- Si(100)-(2×1):H with one H per dimer atom, etch step (*Si)2(*SiH)SiH + F2(g) → (*Si)(*SiH)SiHF + *SiF (F2 breaking the Si-Si back bond; doped with P; P in place of a subsurface Si, two bonds from the site), 1.18 nm² slab model: HSE06-D3(BJ)//r²SCAN+rVV10 (remark: a state is metallic, and so sensitive to the k-mesh; its electronic state is in doubt; its k-points omit Γ, so the gap may be too wide) theoretical gap of the thin slab with its surface states (before the step) 0.00 eV
- hydroxylated α-cristobalite SiO2(101) (single silanols, 4.9 OH/nm²), reaction La-O-H* + TiCl4 → La-O-TiCl3* + HCl (next cycle's ligand exchange; following O-H* + LaCp3 → O-La(C5H5)2* + CpH and then O-La(C5H5)2* + H2O → O-La(C5H5)(OH)* + CpH and then O-La(C5H5)(OH)* + H2O → O-La(OH)2* + CpH; the grafted La is bonded to two O and two OH of the surface), lateral cell size 1.63 nm²: r²SCAN+rVV10 (remark: the starting surface has a lower form) theoretical gap of the thin slab with its surface states (before the step) 5.70 eV, theoretical gap of the thin slab with its surface states (at the transition state) 2.94 eV, theoretical gap of the thin slab with its surface states (after the step, with any gaseous product gone) 3.77 eV
- H-terminated Si0.5Ge0.5(100)-(2×1) with one H per dimer atom, etch step (*Si)Si(OH)3 + H2O(g) → *SiH + Si(OH)4(g) (H2O breaking the last Si-Si back bond; once the site has reacted with 2 H2O), Si site with initial bond lengths Si–O 1.63, 1.64, 1.64 Å and Si–Si 2.35 Å, 2.35 Å bond cleaved, 1.22 nm² cell: HSE06-D3(BJ)//r²SCAN+rVV10 (remark: its k-points omit Γ, so the gap may be too wide; one random arrangement of the alloy) theoretical gap of the thin slab with its surface states (before the step) 2.20 eV, highest occupied level of the slab (before the step, relative to vacuum) -5.37 eV, lowest unoccupied level of the slab (before the step, relative to vacuum) -3.17 eV, theoretical gap of the thin slab with its surface states (at the transition state) 1.95 eV
- Ge(111) with a monolayer of H (one on each outermost Ge atom), etch step (*Ge)SiH3 + H2O(g) → *GeH + SiH3(OH)(g) (H2O breaking the last Si-Ge back bond), 1.25 nm² slab model: HSE06-D3(BJ)//r²SCAN+rVV10 (remark: its k-points omit Γ, so the gap may be too wide) theoretical gap of the thin slab with its surface states (before the step) 1.82 eV, highest occupied level of the slab (before the step, relative to vacuum) -4.87 eV, lowest unoccupied level of the slab (before the step, relative to vacuum) -3.05 eV, theoretical gap of the thin slab with its surface states (at the transition state) 1.78 eV, theoretical gap of the thin slab with its surface states (after the step, with any gaseous product gone) 1.82 eV, highest occupied level of the slab (after the step, with any gaseous product gone, relative to vacuum) -4.87 eV